Al₄Ge₂LaNi (#166) ((0001) plane strained biaxially by +2%) was studied in vdW-DF-C09, where its density of states within about 0.2 eV of the Fermi energy equals 0.250 states/eV per atom.
Within PBEsol, HfNi3 (Pm-3m) (on the lattice of HfIr3) (remark: doubtful: the average over energy may be far from the value at the Fermi level itself, and can even change the other way) is found to have a density of states within about 0.2 eV of the Fermi energy of 0.626 states/eV per atom.